Calculated properties

Q: What does r2SCAN meta-GGA give for Rb$_{3}$Na$_{2}$CuF$_{9}$ (P$\bar{3}$m1, #164)?
A: The average partial charge on rubidium by Bader partitioning is 0.91 e, the average partial charge on sodium by Bader partitioning is 0.90 e, the average partial charge on copper by Bader partitioning is 1.77 e and the average partial charge on fluorine by Bader partitioning is -0.70 e.

Q: What does r2SCAN meta-GGA give for Rb$_{4}$P$_{2}$O$_{7}$ (P6$_{3}$/mmc, #194)?
A: The average partial charge on rubidium by Bader partitioning is 0.88 e, the average partial charge on phosphorus by Bader partitioning is 3.86 e and the average partial charge on oxygen by Bader partitioning is -1.61 e.

Q: What does r2SCAN+U give for double perovskite Ca$_{2}$CrSbO$_{6}$?
A: The average partial charge on calcium by Bader partitioning is 1.60 e, the average partial charge on chromium by Bader partitioning is 1.91 e, the average partial charge on antimony by Bader partitioning is 3.06 e and the average partial charge on oxygen by Bader partitioning is -1.36 e.

Q: What does r2SCAN meta-GGA give for Mg$_{5}$PtAu$_{2}$ (Pbam, #55)?
A: The average partial charge on magnesium by Bader partitioning is 1.56 e, the average partial charge on platinum by Bader partitioning is -3.05 e and the average partial charge on gold by Bader partitioning is -2.37 e.

Task: estimate the r2SCAN meta-GGA result for Fe2Pd8Bi (C2/m).
Answer: average partial charge on iron by Bader partitioning 0.82 e, average partial charge on palladium by Bader partitioning -0.28 e and average partial charge on bismuth by Bader partitioning 0.61 e

Task: estimate the r2SCAN+rVV10 result for C14H18O3 (P21).
Answer: average partial charge on carbon by Bader partitioning 0.21 e, average partial charge on hydrogen by Bader partitioning 0.04 e and average partial charge on oxygen by Bader partitioning -1.18 e

Q: What does r2SCAN+U give for Sr$_{4}$CoMn$_{2}$O$_{9}$ (P1, #1)?
A: The average partial charge on strontium by Bader partitioning is 1.61 e, the average partial charge on cobalt by Bader partitioning is 1.29 e, the average partial charge on manganese by Bader partitioning is 1.94 e and the average partial charge on oxygen by Bader partitioning is -1.29 e.

Task: estimate the r2SCAN meta-GGA result for Pt$_{2}$Cu$_{3}$Zn$_{3}$ (Pmmm, #47).
Answer: average partial charge on platinum by Bader partitioning -0.88 e, average partial charge on copper by Bader partitioning 0.13 e and average partial charge on zinc by Bader partitioning 0.45 e

Task: estimate the r2SCAN+rVV10 result for C$_{26}$H$_{20}$Mn$_{2}$N$_{4}$O$_{12}$P$_{2}$ (P$\bar{1}$, #2).
Answer: average partial charge on nitrogen by Bader partitioning -1.36 e, average partial charge on hydrogen by Bader partitioning 0.21 e, average partial charge on manganese by Bader partitioning 1.56 e, average partial charge on carbon by Bader partitioning 0.29 e, average partial charge on phosphorus by Bader partitioning 3.87 e and average partial charge on oxygen by Bader partitioning -1.43 e

Task: estimate the r2SCAN meta-GGA result for Mn$_{6}$AlGe (P4/mmm, #123).
Answer: average partial charge on manganese by Bader partitioning 0.06 e, average partial charge on aluminum by Bader partitioning 0.55 e and average partial charge on germanium by Bader partitioning -0.93 e

Q: What does r2SCAN meta-GGA give for Ga$_{3}$O$_{3}$N (P$\bar{6}$, #174)?
A: The average partial charge on gallium by Bader partitioning is 1.88 e, the average partial charge on oxygen by Bader partitioning is -1.33 e and the average partial charge on nitrogen by Bader partitioning is -1.65 e.

Q: What does r2SCAN meta-GGA give for Sc$_{4}$Ni$_{2}$Pd (R$\bar{3}$m, #166)?
A: The average partial charge on scandium by Bader partitioning is 1.43 e, the average partial charge on nickel by Bader partitioning is -2.01 e and the average partial charge on palladium by Bader partitioning is -1.72 e.